Simulation summary

| compound | symmetry | system | method | remark | result |
|---|---|---|---|---|---|
| Co2BiO6 | P-31m | (11-20) surface, 9.7 Å film | DFT-LDA | doubtful: it includes the strain energy of another functional's geometry | surface energy σ 1.6 J m⁻² |
| AlCu(010) surface | P2$_{1}$/m, no. 11 | d$_{slab}$ = 8.0 Å | vdW-DF-C09 | - | density of states within about 0.2 eV of the Fermi energy 0.338 states/eV per atom |
| Pd$_{2}$OCl$_{2}$ | I4$_{1}$/amd, no. 141 | neutral missing Cl atom, calculated in a cell of 30 atoms | DFT-LDA | doubtful: the moment doesn't fit the electron count, so bands are partly filled on this k-mesh | net spin magnetization integrated over the cell 0.517 μB; maximum local spin moment 0.145 μB |
| YAl3O6 | C2/c | (100) surface, 9.6 Å film | WC | - | conduction band minimum below the vacuum level 2.4 eV |
| Ni3Si4 | C2/m | - | HSE06 hybrid DFT | - | density of states within about 0.2 eV of the Fermi energy 0.255 states/eV per atom |
| Ru3PtGeSi3 | P4mm | (110) surface, 6.3 Å film | DFT (PBEsol) | - | density of states within about 0.2 eV of the Fermi energy 0.443 states/eV per atom |
| Mg$_{6}$Pt$_{2}$Ag | P$\bar{3}$m1, no. 164 | - | EAM (force field) | - | V/N 20 Å³/atom |
| Ba$_{3}$LaAg$_{4}$ | P4/mmm, no. 123 | neutral Ba-on-La antisite defect, 32-atom cell, μ$_{i}$ = μ$_{i}$(pure element) | r2SCAN meta-GGA | - | defect formation energy 0.2 eV |
| Ge4SSe3 | P21/m | sheet, 3 layers | rVV10 | - | hole effective mass (harmonic mean over directions) 0.399 m₀ |
| GaB$_{3}$N$_{3}$P(11$\bar{2}$0) surface | P3m1, no. 156 | d$_{slab}$ = 7.2 Å | HSE12s | - | E$_{vac}$ − E$_{VBM}$ 4.9 eV |
| Fe$_{2}$IrAl$_{3}$(110) surface | P4/mmm, no. 123 | d$_{slab}$ = 8.2 Å | HSE03 | - | calculated bandgap 0.0 eV |
| ScCoFeGe$_{2}$ | I$\bar{4}$m2, no. 119 | - | HISS | - | density of states within about 0.4 eV of the Fermi energy 0.284 states/eV per atom |
| Pb$_{7}$Se$_{2}$Te$_{5}$ | P$\bar{1}$, no. 2 | Sb-for-Pb substitution (site 1 of 4), sublattice concentration 1/14 | HSE06 hybrid DFT | doubtful: the cells may differ in a second way, such as a distortion that only some of them made, so their differences needn't come from the stated change | calculated max. energy gap near E$_{F}$ 1.007 eV |
| Mo$_{2}$Ru$_{3}$Co$_{3}$ | P$\bar{6}$m2, no. 187 | neutral missing Co atom, 24-atom cell, μ$_{i}$ = μ$_{i}$(pure element) | AM05 | doubtful: it includes the strain energy of another functional's geometry | defect formation energy 2.7 eV |
| AgBC$_{4}$N$_{4}$ | P$\bar{4}$3m, no. 215 | Cr-for-Ag substitution, sublattice concentration 1/4 | HSE06 hybrid DFT | - | calculated max. energy gap near E$_{F}$ 3.070 eV; calculated energy of the lowest unoccupied state relative to the highest occupied state 3.070 eV; net spin magnetization integrated over the cell 5 μB; maximum local spin moment 3.615 μB |
| Ag15InSn4 | P4/mmm | neutral Sn vacancy (site 1 of 2), 40-atom cell | r2SCAN meta-GGA | - | average outward relaxation of the first-neighbor shell around the defect -0.052 Å; maximum host-atom displacement Δr$_{max}$ 0.147 Å |
| Ti$_{4}$Cu$_{2}$AlPt$_{3}$ | Amm2, no. 38 | - | SOGGA11 | doubtful: it includes the strain energy of another functional's geometry | formation energy -0.6 eV/atom |
| CaZnAsH(11$\bar{2}$0) surface | R$\bar{3}$m, no. 166 | d$_{slab}$ = 10.2 Å | HISS | - | conduction band minimum below the vacuum level 2.6 eV |
| Sr$_{2}$Ir$_{4}$AlGe$_{3}$ | P$\bar{4}$m2, no. 115 | - | TM | - | density of states within about 0.4 eV of the Fermi energy 0.432 states/eV per atom |
| Ti$_{2}$NbSb(110) surface | P4/mmm, no. 123 | d$_{slab}$ = 12.2 Å | r²SCAN+SOC | - | density of states within about 0.2 eV of the Fermi energy 0.819 states/eV per atom |
| W$_{2}$Ir$_{5}$Pt | Amm2, no. 38 | neutral missing W atom (site 2 of 2), 32-atom cell, μ$_{i}$ = μ$_{i}$(pure element) | HSE06 hybrid DFT | doubtful: it includes the strain energy of another functional's geometry | defect formation energy 2.1 eV |
| SrCa3Rh2Ag2N2 | Fmmm | - | r2SCAN meta-GGA | - | bulk elastic modulus 78 GPa |
| HfSnSe$_{2}$Te$_{2}$ | P$\bar{3}$m1, no. 164 | vanadium-for-Hf substitution, sublattice concentration 1/4 | rVV10 | doubtful | net spin magnetization integrated over the cell 1.511 μB |
| Zr$_{2}$Ti$_{2}$NbN$_{5}$ | R3m, no. 160 | neutral Zr-on-Nb antisite defect, calculated in a cell of 40 atoms | MGGAC | doubtful: the cells may differ in a second way, such as a distortion that only some of them made, so their differences needn't come from the stated change | density of states within about 0.4 eV of the Fermi energy 0.365 states/eV per atom |